DFT results

According to HSE06 ΔSCF on r2SCAN geometries, a Ga atom (with a share of the trapped electrons; neighbours O at 1.85, 1.88 and 2.08 Å; nearest metal In at 2.65 Å; 3.49 Å from the defect) at interstitial H (charge -1; as a hydroxyl; nearest metals Ga at 2.4 Å, In at 2.4 Å, Ga at 2.6 Å, Ga at 2.7 Å and Ga at 3.3 Å) in amorphous indium gallium zinc oxide with an atomic ratio of In:Ga:Zn = 1:4:1 (remark: not checked against measurements; a learned potential made the glass; metals trap two of the electrons, and in HSE06 such forms are almost never as stable as charge +1; includes a lasting rearrangement of the glass; without the cell's charged background, about 0.2 eV higher per unit of positive charge) has a Ga 2p core-level binding energy shift relative to the Ga average in the defect-free film of -0.76 eV. At the r2SCAN ΔSCF level, a Ga atom (neighbours O at 1.81, 1.84 and 1.87 Å; H at 1.58 Å; nearest metal Zn at 2.93 Å; 1.58 Å from the defect) at interstitial H (charge -1; as H on metal; nearest metals Ga at 1.6 Å, Ga at 2.0 Å, Zn at 2.6 Å, Zn at 3.1 Å and In at 3.3 Å) in amorphous indium gallium zinc oxide with an atomic ratio of In:Ga:Zn = 2:1:3 (remark: not checked against measurements; a learned potential made the glass; usually not the lowest form at this charge; without the cell's charged background, about 0.2 eV higher per unit of positive charge) shows a Ga 2p core-level binding energy shift relative to the Ga average in the defect-free film of -0.24 eV. At the LAK ΔSCF on r2SCAN geometries level, a Ga atom (neighbours O at 1.80, 1.84, 1.85 and 1.89 Å; nearest metal Ga at 3.01 Å) in amorphous Ga-Zn oxide (Ga:Zn = 5:1) (defect-free, quenched sample 2) (remark: not checked against measurements; a learned potential made the glass) shows a Ga 2p core-level binding energy shift relative to the Ga average in the defect-free film of -0.02 eV. According to LAK ΔSCF on r2SCAN geometries, a Ga atom (neighbours O at 1.88, 1.88, 1.95, 1.99 and 2.02 Å; nearest metal Ga at 3.03 Å) in amorphous indium gallium zinc oxide with an atomic ratio of In:Ga:Zn = 2:2:1 (defect-free, quenched sample 7) (remark: not checked against measurements; a learned potential made the glass) has a Ga 2p core-level binding energy shift relative to the Ga average in the defect-free film of -0.18 eV. According to r2SCAN ΔSCF, a Ga atom (neighbours O at 1.81, 1.85, 1.86 and 1.86 Å; nearest metal Ga at 3.15 Å; 3.82 Å from the defect) at an O vacancy (charge +2; the missing O was bonded to 3 In and 1 Ga; nearest metals In at 2.4 Å, In at 2.4 Å, In at 2.7 Å, Ga at 3.0 Å and Ga at 3.5 Å) in amorphous In-Ga mixed oxide with a molar In-to-Ga ratio of 3:1 (remark: not checked against measurements; a learned potential made the glass; includes a lasting rearrangement of the glass; without the cell's charged background, about 0.2 eV higher per unit of positive charge) has a Ga 2p core-level binding energy shift relative to the Ga average in the defect-free film of -0.62 eV. At the HSE06 ΔSCF on r2SCAN geometries level, a Ga atom (neighbours O at 1.81, 1.83 and 1.89 Å; H at 1.67 Å; nearest metal Zn at 3.01 Å; 1.67 Å from the defect) at an O vacancy holding two H (charge +2; as one H on metal and a hydroxyl; the missing O was bonded to 2 In and 1 Ga; nearest metals Ga at 1.9 Å, In at 2.0 Å, In at 2.3 Å, Ga at 3.3 Å and Zn at 3.6 Å) in InGaZnO₄ (amorphous, quench rate = 3 K/ps) (remark: not checked against measurements; a learned potential made the glass; without the cell's charged background, about 0.2 eV higher per unit of positive charge) shows a Ga 2p core-level binding energy shift relative to the Ga average in the defect-free film of 0.22 eV. According to r2SCAN ΔSCF, a Zr-for-Ga substitution in beta-Ga₂O₃ [C2/m] (charge +1, on the Ga site with 6 O at 1.94 to 2.07 Å, atom: Ga with 4 O at 1.82 to 1.86 Å, 3.3 Å from the defect) (remark: such values missed their lab check, which had only other elements) has a ΔEB(Ga 2p) relative to the same site in the perfect lattice of 0.48 eV, a Ga 2p core-level shift with respect to the site-averaged pristine bulk value of 0.53 eV, an initial-state term of ΔEB(Ga 2p) (defective minus perfect crystal, same site) of 0.50 eV and a final-state relaxation contribution to the Ga 2p BE shift from the perfect-lattice value at the same site of -0.02 eV. According to HSE06 ΔSCF, a Ga atom (bonded to 5 O at 1.88 to 2.12 Å; 5.9 Å into the amorphous InGaZn4O7 from the interface) in a stack of all-amorphous Al₂O₃-on-InGaZn₄O₇ stack (remark: atoms' shifts narrowly missed their lab check; one small model of the interface) has a Ga 2p XPS peak shift towards higher binding energy from the average position inside the amorphous InGaZn₄O₇ of 0.43 eV. According to r2SCAN ΔSCF, a Ga atom (neighbours O at 1.86, 1.99, 1.99 and 2.17 Å; H at 1.63 Å; nearest metal Zn at 2.91 Å; 1.63 Å from the defect) at interstitial H (charge -1; as H on metal; nearest metals Ga at 1.6 Å, Zn at 1.8 Å, Zn at 2.8 Å, Ga at 2.9 Å and Ga at 2.9 Å) in amorphous Ga-Zn oxide (Ga:Zn = 1:2) (remark: not checked against measurements; a learned potential made the glass; usually not the lowest form at this charge; without the cell's charged background, about 0.2 eV higher per unit of positive charge) has a Ga 2p core-level binding energy shift relative to the Ga average in the defect-free film of -0.01 eV. According to PBEsol ΔSCF on HSE06 geometries, a Ga atom (bonded to 3 N at 1.93 to 1.94 Å; 2.0 Å from the defect's centre; 5.9 Å into the GaN from the interface at the Ga face (0001) of GaN) at an N vacancy (charge +1; 5.9 Å into the GaN from the interface at the N face (000-1) of GaN) in a stack of SiO2 on the polar faces of GaN (remark: atoms' shifts narrowly missed their lab check; one small model of the interface) has a change in the same atom's Ga 2p binding energy on introducing the defect of 0.53 eV, an initial-state contribution to the Ga 2p core-level shift relative to the same atom without the defect of 0.93 eV and a final-state (screening) contribution to the Ga 2p binding energy shift relative to the same atom in the defect-free structure of -0.40 eV. At the LAK ΔSCF on r2SCAN geometries level, a Ga atom (with a share of the trapped electrons; neighbours O at 1.84, 1.88 and 1.92 Å; nearest metal In at 2.65 Å; 4.57 Å from the defect) at interstitial H (charge -1; as a hydroxyl; nearest metals Ga at 2.4 Å, Zn at 2.5 Å, Zn at 2.5 Å, Zn at 2.7 Å and Ga at 2.7 Å) in amorphous indium gallium zinc oxide with an atomic ratio of In:Ga:Zn = 1:3:2 (remark: not checked against measurements; a learned potential made the glass; metals trap two of the electrons, and in HSE06 such forms are almost never as stable as charge +1; includes a lasting rearrangement of the glass; without the cell's charged background, about 0.2 eV higher per unit of positive charge) shows a Ga 2p core-level binding energy shift relative to the Ga average in the defect-free film of -0.42 eV. According to HSE06 ΔSCF on r2SCAN geometries, a Ga atom (with a share of the trapped electrons; neighbours O at 1.84, 1.90 and 1.92 Å; nearest metal In at 2.67 Å; 1.55 Å from the defect) at an O vacancy holding one H (charge -1; as H on metal; the missing O was bonded to 2 In and 1 Ga; nearest metals Ga at 1.6 Å, In at 1.9 Å, In at 2.3 Å, In at 3.2 Å and Zn at 3.3 Å) in amorphous In-Ga-Zn oxide (In:Ga:Zn = 1:2:1) (remark: not checked against measurements; a learned potential made the glass; metals trap two of the electrons, and in HSE06 such forms are almost never as stable as charge +1; without the cell's charged background, about 0.2 eV higher per unit of positive charge) has a Ga 2p core-level binding energy shift relative to the Ga average in the defect-free film of -0.35 eV. According to HSE06 ΔSCF on r2SCAN geometries, a Ga atom (with a share of the trapped electrons; neighbours O at 1.88, 1.88 and 1.93 Å; nearest metal Ga at 2.68 Å; 1.57 Å from the defect) at an O vacancy (charge 0; the missing O was bonded to 2 Ga and 1 Zn; nearest metals Ga at 1.6 Å, Ga at 1.6 Å, Zn at 2.4 Å, Zn at 3.2 Å and Zn at 3.6 Å) in amorphous indium gallium zinc oxide with an atomic ratio of In:Ga:Zn = 1:1:2 (remark: not checked against measurements; a learned potential made the glass) has a Ga 2p core-level binding energy shift relative to the Ga average in the defect-free film of -0.38 eV. According to r2SCAN ΔSCF, the nearest metal to an H on metal at an O vacancy holding one H (charge +1) in amorphous In-Ga-Zn oxide (In:Ga:Zn = 2:1:2) (remark: not checked against measurements; a learned potential made the glass; without the cell's charged background, about 0.2 eV higher per unit of positive charge) has an avg. ΔBE(Ga 2p) (6 Ga sites, vs. mean Ga BE of the defect-free film) of 0.28 eV, a Ga 2p binding energy minus its mean value in the defect-free film (minimum over 6 Ga sites) of 0.14 eV and a Ga 2p binding energy minus its mean over Ga atoms in the defect-free film, highest of 6 sites where the atom in question is Ga of 0.42 eV. At the HSE06 ΔSCF on r2SCAN geometries level, a Mo-for-Ga substitution in GaN (charge +3, atom: Ga with 4 N at 1.91 to 2.08 Å, 3.3 Å from the defect) (remark: such values missed their lab check, which had only other elements) shows a binding-energy shift of the Ga 2p photoemission peak from its position in the defect-free material of 1.42 eV. At the r2SCAN ΔSCF level, the metal atom (of those within 4 Å) whose 1s level changes most at interstitial H (charge +1) in amorphous In-Ga mixed oxide with a molar In-to-Ga ratio of 1:1 (remark: not checked against measurements; a learned potential made the glass; without the cell's charged background, about 0.2 eV higher per unit of positive charge; some sites include a lasting rearrangement of the glass) shows an avg. ΔBE(Ga 2p) (6 Ga sites, vs. mean Ga BE of the defect-free film) of 0.25 eV, a Ga 2p binding energy minus its mean value in the defect-free film (minimum over 6 Ga sites) of -0.19 eV, a Ga 2p binding energy minus its mean over Ga atoms in the defect-free film, highest of 6 sites where the atom in question is Ga of 0.58 eV, an avg. ΔBE(In 3d) (10 In sites, vs. mean In BE of the defect-free film) of 0.39 eV, an In 3d binding energy minus its mean value in the defect-free film (minimum over 10 In sites) of 0.00 eV and an In 3d binding energy minus its mean over In atoms in the defect-free film, highest of 10 sites where the atom in question is In of 0.73 eV. According to LAK ΔSCF on r2SCAN geometries, a Ga atom (neighbours O at 1.82, 1.82 and 1.82 Å; H at 1.66 Å; nearest metal Zn at 3.10 Å; 1.66 Å from the defect) at an O vacancy holding two H (charge 0; as two H on metals; the missing O was bonded to 2 In and 1 Ga; nearest metals Ga at 1.8 Å, In at 2.1 Å, Zn at 3.0 Å, In at 3.2 Å and Zn at 3.4 Å) in amorphous indium gallium zinc oxide with an atomic ratio of In:Ga:Zn = 5:1:6 (remark: not checked against measurements; a learned potential made the glass; includes a lasting rearrangement of the glass) has a Ga 2p core-level binding energy shift relative to the Ga average in the defect-free film of 0.22 eV. At the PBEsol ΔSCF on HSE06 geometries level, a Ga atom (bonded to 4 O at 1.79 to 1.95 Å; 6.1 Å from the defect's centre; 1.1 Å into the amorphous In3GaZn2O8 from the interface) at an O vacancy with added H (charge +3; 0.3 Å into the amorphous HfO2 from the interface) in a stack of amorphous HfO2 on amorphous In3GaZn2O8 (remark: atoms' shifts narrowly missed their lab check; one small model of the interface; includes a wider rearrangement of the stack; atoms move off their sites; the passivant doesn't stay bonded at the defect) shows a Ga 2p binding energy shift relative to the average inside the defect-free amorphous In₃GaZn₂O₈ of 0.46 eV, an initial-state contribution to the Ga 2p core-level shift relative to the mean line position inside defect-free amorphous In₃GaZn₂O₈ of 0.54 eV and a Ga 2p final-state shift, referenced to the mean peak position in the interior of the pristine amorphous In₃GaZn₂O₈ of -0.08 eV. According to r2SCAN ΔSCF, a Ga-for-Al substitution adjacent to an O monovacancy in alpha-Al₂O₃ (charge 0, atom: Ga with 4 O at 1.96 to 2.23 Å, part of the defect) (remark: such values missed their lab check, which had only other elements) has a ΔEB(Ga 2p) relative to Ga_Al (q = 0) of -0.44 eV, a Ga 2p initial-state CLS vs. Ga_Al (q = 0) of 0.07 eV and a final-state contribution to the Ga 2p core-level shift relative to Ga on the Al site in charge state 0 of -0.51 eV. According to HSE06 ΔSCF on r2SCAN geometries, a Ga atom (neighbours O at 1.84, 1.87, 1.87, 1.98 and 2.20 Å; nearest metal Ga at 2.96 Å) in amorphous indium gallium zinc oxide with an atomic ratio of In:Ga:Zn = 3:1:1 (defect-free, quenched sample 2) (remark: not checked against measurements; a learned potential made the glass) has a Ga 2p core-level binding energy shift relative to the Ga average in the defect-free film of 0.12 eV. At the r2SCAN ΔSCF on HSE06 geometries level, a Ga atom (bonded to 1 H at 1.65 Å and 3 O at 1.79 to 1.89 Å; bonded to the added H; 0.6 Å into the amorphous InGa3Zn2O8 from the interface) at an O vacancy with added 2 H (charge +2; 0.9 Å into the amorphous InGa3Zn2O8 from the interface) in a stack of all-amorphous Al₂O₃-on-InGa₃Zn₂O₈ stack (remark: atoms' shifts narrowly missed their lab check; one small model of the interface; includes a wider rearrangement of the stack) shows a change in the same atom's Ga 2p binding energy on introducing the defect of 0.56 eV. According to r2SCAN ΔSCF, a Ga atom (neighbours O at 1.78, 1.81, 1.87 and 1.92 Å; nearest metal Zn at 2.84 Å) in amorphous indium gallium zinc oxide with an atomic ratio of In:Ga:Zn = 1:3:6 (defect-free, quenched sample 2) (remark: not checked against measurements; a learned potential made the glass) has a Ga 2p core-level binding energy shift relative to the Ga average in the defect-free film of 0.36 eV. According to HSE06 ΔSCF on r2SCAN geometries, a Ga atom (with a share of the trapped electrons; neighbours O at 1.88, 1.90 and 1.94 Å; nearest metal Ga at 2.36 Å; 1.5 Å from the defect) at an O vacancy (charge 0; the missing O was bonded to 3 Ga; nearest metals Ga at 1.5 Å, Ga at 1.7 Å, Ga at 2.7 Å, Zn at 3.1 Å and Zn at 3.2 Å) in amorphous Ga-Zn oxide (Ga:Zn = 1:1) (remark: not checked against measurements; a learned potential made the glass) has a Ga 2p core-level binding energy shift relative to the Ga average in the defect-free film of -0.31 eV. According to HSE06 ΔSCF on r2SCAN geometries, a Ga atom (with a share of the trapped electrons; neighbours O at 1.84, 1.90 and 1.96 Å; nearest metal In at 2.68 Å; 4.01 Å from the defect) at interstitial H (charge -1; as a hydroxyl; nearest metals In at 2.5 Å, Ga at 2.5 Å, In at 2.6 Å, In at 2.6 Å and In at 2.9 Å) in amorphous In-Ga mixed oxide with a molar In-to-Ga ratio of 2:1 (remark: not checked against measurements; a learned potential made the glass; it may ionize in a larger cell; metals trap two of the electrons, and in HSE06 such forms are almost never as stable as charge +1; includes a lasting rearrangement of the glass; without the cell's charged background, about 0.2 eV higher per unit of positive charge) has a Ga 2p core-level binding energy shift relative to the Ga average in the defect-free film of -0.59 eV.